Zn_2 on clean InP(110), lowest form found, unreacted with the surface by PBEsol (remark: the same calculation in r2SCAN+rVV10 missed its lab check) → formation energy per metal atom (reference: bulk metal) 0.62 eV, E_bind per atom, free-atom reference (positive = stable) 0.97 eV
5-atom silver cluster adsorbed on the α-cristobalite SiO2(101) surface bearing 2.4 trimethylsiloxy and 2.4 OH groups per nm², lowest form found, unreacted with the surface by r2SCAN+rVV10 (remark: this method missed its lab check; may include a change of the surface itself; an atom lies within the surface; the program warned about an electronic state; the flat form isn't level) → formation energy per metal atom (reference: bulk metal) 1.49 eV, E_bind per atom, free-atom reference (positive = stable) 1.68 eV, binding energy relative to separate adsorbed clusters of 3 and 2 atoms (positive if bound) 1.29 eV
Nb_2 on clean monoclinic HfO2(-111), lowest form found, unreacted with the surface by PBEsol (remark: the same calculation in r2SCAN+rVV10 missed its lab check) → formation energy per metal atom (reference: bulk metal) 2.98 eV
Au_5/β-Si3N4(10-10), NH2 density 4.5 nm⁻², NH density 4.5 nm⁻², lowest form found, unreacted with the surface by r2SCAN+rVV10 (remark: this method missed its lab check) → formation energy per metal atom (reference: bulk metal) 1.19 eV, E_bind per atom, free-atom reference (positive = stable) 2.63 eV, binding energy relative to separate adsorbed clusters of 3 and 2 atoms (positive if bound) 0.24 eV
a 2-atom Pd cluster on W(110), with half a layer of O in threefold hollows (2×1), lowest form found, unreacted with the surface by RPBE (remark: the same calculation in r2SCAN+rVV10 missed its lab check; this method wrongly makes the bulk metal magnetic) → formation energy per metal atom (reference: bulk metal) -0.02 eV
a 6-atom Fe cluster on monolayer MoTe2, lowest form found, unreacted with the surface by rev-vdW-DF2 (remark: the same calculation in r2SCAN+rVV10 missed its lab check; a larger cell may hold a lower, longer shape) → formation energy per metal atom (reference: bulk metal) 1.94 eV, E_bind per atom, free-atom reference (positive = stable) 3.09 eV